Calculated properties

When the F-transfer step from adsorbed W(C2H5)F to the W(110) surface, W(C2H5)F* → W(C2H5)* + F* is calculated with harmonic transition-state theory on RPBE//rev-vdW-DF2, the log₁₀ of the forward rate constant k_f (s⁻¹) at 200 °C is -0.5, the log₁₀ of the forward rate constant k_f (s⁻¹) at 300 °C is 1.7, the log₁₀ of the forward rate constant k_f (s⁻¹) at 400 °C is 3.4 and the log₁₀(k_−1/s⁻¹), reverse step, per site with θ = 1 for each reacting adsorbate, T = 300 °C is 10.9. We ran one-shot HSE06 on r2SCAN+rVV10 orbitals and geometries on a free-standing (010) film of 2 cation layers cut from brookite (Pbca) TiO2 (indexed on a 9.2 × 5.4 × 5.1 Å cell, bare) (remark: not checked against measurements; the film left that phase as it relaxed, and what it became depends on the search) and found that its surface excess energy per unit area relative to the parent crystal, averaged over both sides is 0.780 J m⁻². We ran LAK on r2SCAN geometries on an O atom (bonded to 1 In, 2 Ga and 1 Zn; 2.79 Å from the defect) at interstitial H (charge +1; as a hydroxyl; nearest metals Ga at 2.5 Å, Zn at 2.7 Å, Zn at 2.7 Å, In at 2.8 Å and Zn at 2.8 Å) in InGaZnO4 (amorphous, quench rate = 3 K/ps) (remark: such values missed their lab check; a learned potential made the glass) and found that its ¹⁷O C_Q is -1.81 MHz. When W on Mo's site in free-standing monolayer 2H-MoSe2 is calculated with HSE06 (remark: a lower bound, as the guest's own compounds aren't counted; not checked against measurements), the neutral defect formation energy (Mo-rich, W from bcc W) is 0.35 eV and the neutral defect formation energy (Se-rich, W from bcc W) is -1.96 eV. We ran r2SCAN on Si-site Ga (Ga_Si) in C54 titanium disilicide (#70) (remark: not checked against measurements) and found that its minimum principal component of the elastic dipole tensor (positive = expansive) is 2.6 eV, its middle principal value of the elastic dipole tensor P_ij (positive = expands the crystal) is 3.3 eV and its highest principal component of the elastic dipole tensor, P_max (positive for expansion of the host) is 4.5 eV. When the reaction MoCl5 → MoCl4* + Cl* at a full inhibitor layer of CF3COOH (bound by CF3COOH → C2O2F3* + ½ H2; 5.6 per nm²) on TiN(100) (clean surface) (10 Pa gas pressure, 1.78 nm² cell) is calculated with transition-state theory on rev-vdW-DF2//r2SCAN+rVV10 (remark: not checked against measurements; from a constrained structure, not a true saddle; with estimated vibrations), the Arrhenius activation energy at 400 °C, relative to the adsorbed state is 3.05 eV, the log10 k_fwd (k_fwd in s⁻¹, adsorbed reactant) at 400 °C is -12.0 and the log10 of the reactive uptake coefficient at 400 °C is -27.8. We ran ωB97M-V//r2SCAN+rVV10 on H2S adsorbed on bare Cu2O(111) (coverage 0.81 per nm², intact) (remark: not checked against measurements; distant slab atoms move, so it may depend on the cell's size; the surface is metastable, as it has a lower form) and found that its E_ads (negative for stable adsorption) is -1.30 eV. We ran rev-vdW-DF2 on Cu–I bond cleavage in adsorbed CuI, leaving Cu* and I*, on θ-CuAl2(001) with Al termination (remark: this method missed its lab check; the saddle has no imaginary mode on a rigid slab; the surface itself rearranges) and found that its forward activation barrier from the adsorbed reactant is 0.31 eV and its transition-state energy relative to the gas-phase reactant is -2.88 eV.